{"compound": "second intermediate in the aqueous cleavage of the Ge-O bond of Ge(OH)3-OSiH3 (a cluster model of SiGe's oxide) by HF", "system": "1 further explicit water, etchant at 1 mol/L, associative path; at this point: adduct", "method": "ωB97M-V/SMD//B3LYP-D4", "WBI(Ge–O_leaving)": 0.36, "q_IAO(central Ge) [e]": 1.78, "partial charge on the leaving oxygen from intrinsic atomic orbital analysis [e]": -0.83, "Wiberg bond order of the new Ge–F bond": 0.52}
{"compound": "first intermediate in the aqueous cleavage of the Ge-O bond of GeF3-OSi(OH)3 (a cluster model of a silicate of Ge) by F⁻", "system": "3 further explicit waters, etchant at 1 mol/L, associative path; at this point: adduct", "method": "ωB97M-V/SMD//B3LYP-D4", "WBI(Ge–O_leaving)": 0.72, "q_IAO(central Ge) [e]": 1.92, "partial charge on the leaving oxygen from intrinsic atomic orbital analysis [e]": -0.99}